First-principles data

[HSE06] ordered AlAs0.5Sb0.5 (space group Pmc21, No. 26): E_f = -0.4 eV/atom
[r2SCAN] Hf3Ti4N7 (space group I4mm, No. 107), Zr substitutional on Ti (ZrTi) (site 4 of 4), 12.5% Zr: a = 3.118 Å, cell parameter along the c axis = 30.81 Å, avg. dopant–NN distance (6 neighbors) = 2.239 Å, ΔV/V (per-atom volumes) = 1.608 %
[PBEsol] Sr5Pt2Sn (space group I4/mcm, No. 140): single-crystal elastic constant C33 = 47.23 GPa, single-crystal elastic constant C44 = 20.63 GPa, Poisson's ratio (Voigt–Reuss–Hill average) = 0.288
[PET-OMAD-S (machine-learned potential)] Y2PdCuAl4 (space group Amm2, No. 38): wavenumber of the lowest-lying optical phonon at the Brillouin zone centre (negative if imaginary) = 108.0 cm^-1
[PBEsol] (110)-oriented MgYNiCu surface (space group F-43m, No. 216), 6.9 Å film: near-Fermi-level density of states (DOS, window half-width ≈ 0.2 eV) = 0.686 states/eV per atom
[rVV10] TaMo3Se8 (space group Pm), Fe substituting for Mo (site 3 of 3), 1 in 6: substitutional energy = 1.2 eV
[PBEsol] (010)-oriented PtNi4CuAl4 surface (space group Amm2, No. 38), 7.6 Å film: surface energy per unit area = 2.0 J/m^2
[PBEsol] L12 AuCu3 (space group Pm-3m), Be substituting for Au, 1 in 8: substitutional energy = 0.5 eV
[r2SCAN] ordered Hf2Ga0.5Al0.5N (space group Amm2, No. 38): cell volume per atom = 15 Å³ per atom
[r2SCAN] SnPtO4 (space group P2/m, No. 10), Sb substitutional on Sn (SbSn), 1 in 4 (remark: doubtful): substitutional energy = 1.4 eV
[r2SCAN+D3(BJ)] GeS2 (space group P42/nmc), Mn substituting for Ge, 1 in 8: net μ_spin per cell = 3.002 μB, largest local magnetic moment (spin contribution) = 3.513 μB
[r2SCAN] fcc Ir (space group Fm-3m), (311) surface, 13.9 Å film: near-Fermi-level density of states (DOS, window half-width ≈ 0.2 eV) = 1.075 states/eV per atom
[r2SCAN] Au5Zn4Ge (space group P4/mmm, No. 123), neutral Au vacancy (VAu) (site 1 of 3), 40-atom cell, from the pure elements: defect formation enthalpy ΔH_f = 0.4 eV
[PBEsol] SnSi5C2Ge4 (space group P1), neutral C vacancy (next to 3 Si and 1 Sn), 24-atom cell, from the pure elements (remark: doubtful: it relaxed to a cell whose proportions differ from the given one's by over 8%): defect formation enthalpy ΔH_f = -1.3 eV
[r2SCAN] (100)-oriented Fe8Al2Si surface (space group C2/m, No. 12), 10.0 Å film: magnetic moment per atom = 1.8 μB/atom
[r2SCAN] Ga6P4SbAs (space group C222, No. 21), neutral As-on-Ga antisite defect (AsGa) (next to 4 P), 48-atom cell, from the pure elements: defect formation enthalpy ΔH_f = 2.6 eV
[mBEEF] RuCo4Cu9 (space group P-6m2, No. 187): near-Fermi-level density of states (DOS, window half-width ≈ 0.4 eV) = 0.580 states/eV per atom, DOS spin polarization near E_F = -32.43 %, largest local magnetic moment (spin contribution) = 1.905 μB
[mBEEF] Mg2LaSi2 (space group I4/mmm, No. 139), neutral La-on-Mg antisite defect (LaMg), 25-atom cell, from the pure elements (remark: doubtful: it includes the strain energy of another functional's geometry): defect formation enthalpy ΔH_f = 0.8 eV
[PET-MAD-S 1.6 (machine-learned potential)] ordered Hf0.5Ti0.5Ag (space group P4mm, No. 99), Mo substitutional on Hf (MoHf), 1 in 8: substitutional energy = 1.1 eV
[HSE06] HfTaNb (space group P3m1, No. 156): near-Fermi-level density of states (DOS, window half-width ≈ 0.4 eV) = 0.999 states/eV per atom
[PBEsol] (001)-oriented Rh4Ni surface (space group Immm, No. 71), 13.2 Å film: surface energy per unit area = 2.8 J/m^2
[HSE06] (100)-oriented LaAuO3 surface (space group P21/m, No. 11), 3.8 Å film: calculated lowest direct bandgap = 3.337 eV
[vdW-DF] InSnBi, (100) thin film, about 9 Å thick, with Au for the outermost In: calculated band-gap energy = 0.0 eV
[HSE06] Hf4CN3 (space group P-3m1, No. 164) (remark: doubtful: it includes the strain energy of another functional's geometry): E_f = -1.5 eV/atom